{"formula": "aqueous cleavage of the Zn-O bond of Zn(OH)(H2O)2-OZn(OH)(H2O)2 (a cluster model of an oxide of In, Ga, Zn or Sn, such as IGZO or ITO) by two HF", "case": "route starting with metal binding of the new group, in 1 M pre-associated etchant with 3 extra explicit solvent waters", "xc": "LC-ωPBE-D3(BJ)/SMD//B3LYP-D4", "remark": "this method missed its lab check; includes the metal's uptake of water; the metal may hold too few waters; forms with a further bridge, which can be much lower, were left out", "ΔG(separated reactants → Int3, 25 °C) with the bond unbroken and a new metal-bound group other than H₂O [kJ mol⁻¹]": -27.1}
{"formula": "*CHCHCHC → *CCHCHC + *H over Pt(111)", "xc": "r2SCAN+rVV10//rev-vdW-DF2", "remark": "not checked against measurements", "reaction energy for separately adsorbed reactants and products [eV]": -0.39}
{"formula": "ZrO₂ with the monoclinic P21/c structure and dual cation substitution by La (9.38%) and V (9.38%)", "case": "zero pressure, one Zr₂₆La₃V₃O₆₄ SQS", "xc": "r2SCAN meta-GGA", "direction-averaged clamped-strain static permittivity": 25.2, "minimum principal value of the static relative permittivity tensor at fixed strain": 19.9, "intermediate principal clamped static permittivity ε^S": 26.6, "maximum principal static dielectric constant, strain-clamped": 29.2}
{"formula": "splitting of adsorbed AlH(CH₃)₂ into adsorbed Al(CH₃)₂ and one hydrogen adatom on the Al-terminated (001) face of theta-phase CuAl₂ precovered with chlorine at an areal density of 9.6 atoms/nm²", "case": "A = 1.46 nm²", "xc": "harmonic transition-state theory on rev-vdW-DF2", "remark": "this method missed its lab check on clean surfaces' barriers; the surface itself rearranges; the layer rearranges into a higher form than its reference, and a lower one may exist; the layer has a lower arrangement that the search missed; may include a further rebuilding of the surface", "log10 of the forward rate coefficient in s⁻¹ at 200 °C": 9.7, "log10 of the forward rate coefficient in s⁻¹ at 300 °C": 10.2, "log10 of the forward rate coefficient in s⁻¹ at 400 °C": 10.5}
{"formula": "transfer of one hydrogen atom from SiH₂Cl₂* to the surface, leaving SiHCl₂*, on NiSi(111) (Ni/Si-terminated, 2.6 preadsorbed PF₃/nm²)", "case": "A = 1.16 nm²", "xc": "r2SCAN+rVV10//rev-vdW-DF2", "remark": "not checked against measurements", "reaction energy for separately adsorbed reactants and products [eV]": -1.55}
{"formula": "Mo→Ir substitution (Mo in place of Ir) at the Σ3 (112)[11̄0] symmetric tilt GB in CsCl-structure IrAl", "case": "most energetically favourable site, 1 impurity atom per 0.88 nm²", "xc": "r2SCAN meta-GGA", "distance from the Mo solute to the nearest Al atom [Å]": 2.56, "distance from the Mo solute to the nearest Ir atom [Å]": 3.00, "Bader charge of the Mo solute [e]": -1.80, "Hirshfeld magnetic moment of the Mo solute [Bohr magnetons]": 0.00, "Voronoi atomic volume of segregated Mo [Å^3]": 14.2}
{"formula": "surface decomposition Ta(CH₂)* → Ta* + CH₂* on ε-phase TaN(101̄1) terminated by N", "xc": "RPBE//rev-vdW-DF2", "Ea from the adsorbed reactant [eV]": 0.80}
{"formula": "amorphous SiO₂ surface with 4.1 OH groups per square nanometer", "case": "reaction O-H* + MgCp2 → O-Mg(C5H5)* + CpH (first ligand exchange), simulation cell of area 1.45 nm²", "xc": "r2SCAN+rVV10", "remark": "not checked against measurements; one patch of a glass that a learned potential made; the reference surface relaxed to a lower form", "overall reaction energy ΔE (isolated reactants → isolated products) [eV]": -0.81, "ΔE_rxn (separated reactants → separated products, best site found) [eV]": -0.89, "energy of the adsorbed products relative to the separated reactants, prior to desorption [eV]": -1.51, "desorption energy of the gas-phase product [eV]": 0.70}
{"formula": "beta-gallium oxide", "case": "complex of a calcium-for-gallium substitution and interstitial hydrogen, 6-fold O-coordinated Ga site, mean distance 2.00 Å, total magnetic moment 1 μB for q = +1 and 0 μB for q = 0", "xc": "r2SCAN meta-GGA", "remark": "one charge would lose its carrier to a band; from an extrapolated curve; such values missed their lab check", "ΔE_rel at q = +1, initial geometry q = 0 [eV]": 0.36, "Huang–Rhys factor in charge state +1, starting from the geometry of charge state 0": 6.2}
{"formula": "D1a WNi₄", "case": "no grain boundaries, completely diffuse surface scattering, orientation average", "xc": "RPBE + a Boltzmann size-effect model", "remark": "not checked against measurements; its bulk resistivity comes from a calculation that missed its lab check", "resistivity of a 5 nm wide square wire at 295 K [micro-ohm cm]": 57.9, "resistivity of a 10 nm wide square wire at 295 K [micro-ohm cm]": 44.0, "resistivity of a 20 nm wide square wire at 295 K [micro-ohm cm]": 37.2, "resistivity of a 50 nm wide square wire at 295 K [micro-ohm cm]": 33.3}
{"formula": "substrate-free ZrO₂ film 6 cation layers thick, cut parallel to the (1̄11) plane of the monoclinic P21/c crystal", "case": "bare, doped with 1 Ta for Zr and 1 N for O per 44 Å² cell, dopants in the middle layers", "xc": "r2SCAN on r2SCAN+rVV10 geometries", "remark": "not checked against measurements", "incorporation energy of Ta from monoclinic TaON, with monoclinic ZrO₂ as by-product [eV per Ta]": 0.484, "magnitude of the change in the vacuum-level step ΔE_vac due to doping [eV]": 0.12}
{"formula": "H in a subsurface interstitial site below the mixed Si–Ti terminated (131) face of C54-phase TiSi₂", "case": "axes a < b < c, the most weakly bound atom of an adsorbed layer of 9.5 H atoms/nm² (7 per cell), with the others left on the surface, most stable site 2.15 to 4.3 Å deep", "xc": "BEEF-vdW on rescaled rev-vdW-DF2 geometries", "remark": "the same calculation in rev-vdW-DF2 missed its lab check on pure metals", "energy with respect to surface-adsorbed H [eV]": 0.81}